{"compound": "zinc nickel tungsten nitride Zn18NiW17N36", "space_group": "P3m1", "system": "(01-11) surface plane, no spin", "method": "r²SCAN", "remark": "may be polar", "γ_surf [J m-2]": 2.08}
{"compound": "intermetallic V2WOs(311)", "space_group": "Fm-3m", "method": "r²SCAN", "γ_surf [J m-2]": 3.60}
{"compound": "rhodium zinc antimonide Rh3Zn2Sb", "space_group": "P-3m1", "system": "(11-20) surface plane", "method": "r²SCAN", "γ_surf [J m-2]": 1.24}
{"compound": "Cu3GeSe4(102)", "space_group": "I-42m", "method": "r²SCAN", "γ_surf [J m-2]": 0.48}
{"compound": "LaZnSbO(102)", "space_group": "P4/nmm", "method": "r²SCAN", "γ_surf [J m-2]": 0.54}
{"compound": "intermetallic ThHg3(11-20)", "space_group": "P6_3/mmc", "method": "r²SCAN", "γ_surf [J m-2]": 0.81}
{"compound": "lead magnesium zinc nitride PbMg40Zn7N32", "space_group": "Imm2", "system": "(011) surface plane", "method": "r²SCAN", "remark": "may be polar", "γ_surf [J m-2]": 1.37}
{"compound": "intermetallic Sc4Ir3Zn(112)", "space_group": "I4/mmm", "method": "r²SCAN", "γ_surf [J m-2]": 1.83}
{"compound": "platinum bismuth sulfide Pt3Bi2S2", "space_group": "I2_13", "system": "(110) surface plane", "method": "r²SCAN", "γ_surf [J m-2]": 0.62}
{"compound": "epsilon-FeSi", "space_group": "P213", "system": "(110) surface, no spin", "method": "r²SCAN", "γ_surf [J m-2]": 2.78}
{"compound": "strontium tungsten oxide Sr3WO6", "space_group": "Cc", "system": "(10-1) surface plane", "method": "r²SCAN", "γ_surf [J m-2]": 1.02}
{"compound": "GeSe2", "space_group": "Fdd2", "system": "(311) surface", "method": "r2SCAN+rVV10", "γ_surf [J m-2]": 0.37}